{"compound": "Mg2CdZnS3O", "space_group": "Pm, no. 6", "method": "DFT (LDA)", "heat of formation [eV per atom]": -1.4}
{"compound": "Mg2CdZnO4", "space_group": "P1", "system": "neutral Zn vacancy (site 1 of 2), 32-atom cell", "method": "DFT-PBE", "calculated widest DOS gap near the Fermi level EF [eV]": 1.079, "calculated highest occupied to lowest unoccupied eigenvalue gap [eV]": 0.000}
{"compound": "BiSbSeTe2", "space_group": "R3m, no. 160", "system": "sheet, thickness of 3 layers", "method": "DFT (LDA)", "remark": "doubtful", "CBM depth below vacuum [eV]": 4.8}
{"compound": "GeSiO4 (001) surface", "space_group": "P21/c, no. 14", "system": "film thickness 9.4 Å", "method": "HSE06@PBE", "CBM depth below vacuum [eV]": 4.1}
{"compound": "B2 YAu (110) surface", "space_group": "Pm-3m, no. 221", "system": "film thickness 12.7 Å", "method": "revPBE", "work function [eV]": 3.2}
{"compound": "Na2Li2TaNb3O12", "space_group": "R3", "method": "MACE-MPA-0 (machine-learned potential)", "heat of formation [eV per atom]": -2.7}
{"compound": "γ-gallium selenide", "system": "neutral Ga vacancy defect (site 2 of 2), 28 atoms per supercell", "method": "PBE+D3(BJ)", "average outward relaxation of the first-neighbor shell around the defect [angstrom]": -0.087, "displacement d_max of the most displaced host atom [angstrom]": 0.440}
{"compound": "CsRbAs2O4", "space_group": "Pmc21, no. 26", "method": "DFT-PBEsol", "remark": "doubtful", "conduction-band effective mass [m_0]": 2.90}